| crystal | space group | case | functional | remark | result |
|---|---|---|---|---|---|
| MoHfB2 | Amm2 | - | OFR2 | - | cell volume per atom 11 A^3/atom |
| ScSb3Se2Te4 | Pm | - | mTASK | doubtful | electron effective mass 0.28 m0 |
| W2HfSi6 | C222 | - | AM05 | - | theoretical band gap 0.0 eV |
| SnMgPb2Te4 | R3m | -2% equibiaxial strain in (11-20) | HSE06 | - | lattice parameter a 4.434 Å; cell length c 43.10 Å; theoretical density 7.122 g/cm^3; mean nearest-neighbour distance 3.061 Å; minimum first-shell distance around Te 2.928 Å; longest Te–neighbour distance in the first coordination sphere 3.256 Å |
| NbTiSc2Ge2 | P-4m2 | - | PET-OMat-S (machine-learned potential) | - | frequency of the lowest Γ-point optical mode (negative values denote imaginary frequencies) 114.3 cm^-1 |
| FeMn5 | P-62m | - | HSE06 | without LO-TO splitting | highest optical phonon frequency at Γ 276 cm^-1 |
| PdPtGeSi | Pmc21 | - | MACE-MPA-0 (machine-learned potential) | - | cell volume per atom 16 A^3/atom |
| AgLi2NaI4 | I-42m | -4.5% [110] uniaxial strain, lateral dimensions fixed | PBEsol+D3(BJ) | - | theoretical min. direct gap 2.975 eV |
| SnHgK2Se4 | I-42m | under an applied pressure of 2 GPa | PBEsol | - | frequency of the lowest Γ-point optical mode (negative values denote imaginary frequencies) 36.56 cm^-1; mean clamped-ion dielectric constant 7.472; long-wavelength refractive index n_∞ averaged over polarisation directions 2.733; Δn (n_e − n_o) 0.564 |
| InGa4As2Sb3 | R3m | +0.75% uniaxial strain along [0001] | r²SCAN | without LO-TO splitting | highest optical phonon frequency at Γ 252 cm^-1 |
| 2H delafossite AlCuO2 | - | under biaxial strain of +2% in the (11-20) plane, other dimensions fixed | HSE06 | - | theoretical min. direct gap 3.965 eV |
| TaNbAsN | Pc | - | PBEsol+DMFT | - | maximum long-time d-shell magnetic moment in the paramagnetic phase 0.000 μ_B; largest instantaneous d-shell magnetic moment 1.683 μ_B; mass enhancement m*/m 1.053 |
| Pt2HfMgSr | I-4m2 | - | HSE12s | - | frequency of the lowest Γ-point optical mode (negative values denote imaginary frequencies) 93.32 cm^-1 |
| Sn4S2SeTe | C2/m | - | PET-OMat-S (machine-learned potential) | - | cell volume per atom 28 A^3/atom |
| chalcopyrite LiInSe2 | I-42d | - | PBEsol | without LO-TO splitting | highest optical phonon frequency at Γ 348 cm^-1 |
| BaAuSn | P-6m2 | - | HSE06 | - | D(E) averaged from about 0.2 eV below to about 0.2 eV above E_F 0.500 states/eV per atom; Fermi-surface average of v_F 5.631 10⁵ m/s |
| BeZnS2 | R3m | - | r²SCAN | - | theoretical band gap 3.3 eV |
| Pb3La4GeO4 | I4mm | - | HSE12s+SOC | - | cell volume per atom 23 A^3/atom |
| AlIn3P4 | I-42m | -1.6% equibiaxial strain in (100) | r²SCAN | - | cell volume per atom 24 A^3/atom |
| Mg3RbCs2H9 | R-3m | - | r²SCAN | - | theoretical band gap 3.4 eV |
| Na2LiVS2Se2 | P2 | - | PBEsol | doubtful | direction-averaged hole mass m_h (harmonic mean) 3.976 m0 |
| AlZn2MgCa | I-4m2 | -1.5% equibiaxial strain in (001) | r²SCAN | - | (001) out-of-plane strain 1.316 % |
| PF5 | P63/mmc | under an applied pressure of 1.5 GPa | r2SCAN+D3(BJ) | without LO-TO splitting | highest optical phonon frequency at Γ 1009 cm^-1 |
| Cd5ZnSSe5 | R3 | -1% biaxial strain in the (0001) plane | r2SCAN+rVV10 | - | ΔE vs. the undeformed cell 1.533 meV/atom; average of the two in-plane principal stresses (tension taken as positive) -0.924 GPa |